Task: estimate the HSE06 result for a ruthenium dopant on a titanium site in tetragonal BaTiO$_3$ (remark: the perfect host is probably unstable at 0 K; a charge may not be stable).
Answer: highest stable charge 4 e

Task: estimate the RPBE//r2SCAN+rVV10 result for the reaction GeH4(g) → GeH3* + H* (dissociative adsorption) at the two atoms of one dimer (bare Ge and bare Ge) on adsorbate-free Si$_{0.5}$Ge$_{0.5}$(001)-(2×1) with its in-plane lattice constrained to that of Si (−2.0%) (surface cell area 2.36 nm²) (remark: r2SCAN+rVV10 missed its lab check on barriers; one random arrangement of the alloy).
Answer: activation barrier (from the adsorbed state) 0.76 eV, transition-state energy (relative to the separated reactants) 0.82 eV, reverse barrier 1.74 eV and overall barrier (largest rise from any state to a later one) 0.82 eV

Task: estimate the PBEsol (partly with r2SCAN force constants) + T-matrix and Boltzmann transport result for an arsenic dopant on an aluminum site in zinc-blende AlP (defect charge +2, conc. 1E20 cm-3, temp. 300 K, relaxation-time approx., w/o free-carrier scattering) (remark: the same calculation in r2SCAN missed its lab check on dopants that give free carriers; the defect's scattering is probably a little low).
Answer: phonon frequency (below which 50% of the heat is carried) 2.2 THz and phonon mean free path (below which 50% of the heat is carried) 270 nm

Q: What does optB88-vdW//r2SCAN+rVV10 give for the reaction Mo(MeCp)(CO)2(NO) → Mo(MeCp)(CO)(NO)* + CO (Mo(MeCp)(CO)2(NO) = dicarbonyl(methylcyclopentadienyl)(nitrosyl)molybdenum) at a full inhibitor layer of acetic acid (bound by AcOH + NH2* → C2H3O2* + NH3; 4.3 per nm²) on amorphous Si3N4 with 4.3 NH2 and 4.3 NH per nm² (1.16 nm² cell) (remark: not checked against measurements; its edge-sharing tetrahedra may be unusually reactive; one patch of a glass that a learned potential made; the slab has a lower form)?
A: The reaction energy (from the separated reactants to the adsorbed products) is 0.95 eV and the reaction energy (from the separated reactants to the separated products) is 1.21 eV.

Task: estimate the RPBE//rev-vdW-DF2 result for the loss of one CH$_3$CH(CH$_2$)CH$_3$ ligand from Al(CH$_3$CH(CH$_2$)CH$_3$)2(Me-amd)* to give Al(CH$_3$CH(CH$_2$)CH$_3$)(Me-amd)* + CH$_3$CH(CH$_2$)CH$_3$* on NiAl(110) (Al/Ni-terminated) (Me-amd: N,N'-dimethylacetamidinate) (remark: this method puts whole depositions too far uphill).
Answer: reaction energy (each species adsorbed separately) -0.44 eV

Task: estimate the ωB97M-V without VV10//ωB97X-D3(BJ) result for gaseous InBr3(py) (name: tribromo(pyridine)indium).
Answer: dipole moment 8.44 D

Q: What does r2SCAN with a full core hole give for an O atom (neighbours Ga at 1.83 Å (which has 4 O), Ga at 1.87 Å (4 O), In at 2.27 Å (6 O); 2.13 Å from the defect) at an O vacancy (charge +2; the missing O was bonded to 1 In and 2 Ga; nearest metals Ga at 2.0 Å, Ga at 2.1 Å, In at 2.2 Å, Ga at 3.2 Å and In at 3.2 Å) in amorphous ternary oxide containing indium and gallium in a mole ratio of 3 to 1 (1 eV broadening, energies calibrated against the measured ZnO peak) (remark: such values missed their lab check; a learned potential made the glass)?
A: The onset of the O K-edge absorption (where the cross-section reaches 0.25 Mb) is 532.07 eV, the centroid of the O K-edge absorption (over 528 to 548 eV) is 538.49 eV, the peak energy of the O K-edge absorption (1st of 2 peaks) is 534.7 eV and the peak energy of the O K-edge absorption (2nd of 2 peaks) is 539.8 eV.

Task: estimate the r2SCAN + Boltzmann transport with a constant mean free path result for Mg$_5$Ga$_2$ intermetallic (space group Ibam) (r²SCAN meta-GGA geometry, axes labelled b, a, c from longest to shortest) (remark: not checked against measurements).
Answer: transverse orbital magnetoresistance Δρ/ρ (averaged over three axes, with field times mean free path at 100 T nm) 4.1 %, transverse orbital magnetoresistance Δρ/ρ (averaged over three axes, with field times mean free path at 1000 T nm) 73 %, longitudinal orbital magnetoresistance Δρ/ρ (averaged over three axes, with field times mean free path at 100 T nm) 2.1 % and longitudinal orbital magnetoresistance Δρ/ρ (averaged over three axes, with field times mean free path at 1000 T nm) 27 %

Task: estimate the a collision-limit estimate on ωB97M(2)//PBE0-D3(BJ) result for the gas-phase reaction NbO(OtBu)3 → NbO(OtBu)2 + OtBu (remark: not checked against measurements).
Answer: log10 of an upper bound on the high-pressure rate constant in s⁻¹ (200 °C) -30.6, log10 of an upper bound on the high-pressure rate constant in s⁻¹ (300 °C) -21.5 and log10 of an upper bound on the high-pressure rate constant in s⁻¹ (400 °C) -15.2

Task: estimate the HSE06-D3(BJ)//r2SCAN+rVV10 result for the etch step (*Si)SiH3 + H2O(g) → *SiH + SiH3(OH)(g) (H2O breaking the last Si-Si back bond) on Si(111) with one H on each top Si atom (surface unit cell of 1.15 nm²) (remark: r2SCAN+rVV10 missed its lab check on barriers).
Answer: activation barrier (from the adsorbed state) 1.44 eV, transition-state energy (relative to the separated reactants) 1.30 eV, reverse barrier (from the adsorbed products) 1.82 eV and overall barrier (largest rise from any state to a later one, desorption included) 1.44 eV

Task: estimate the r2SCAN+rVV10 result for NH$_3$ adsorbate on a clean wurtzite ZnO(10$\bar{1}$0) slab (non-dissociative adsorption, θ = 0.75 nm⁻²).
Answer: adsorption energy (negative if bound) -1.46 eV

Q: What does r2SCAN-D4//ωB97X-D3(BJ) give for the gas-phase dissociation Mg(SiH3)Cl → MgCl + SiH3 (remark: not checked against measurements)?
A: The bond dissociation energy at 0 K is 2.32 eV.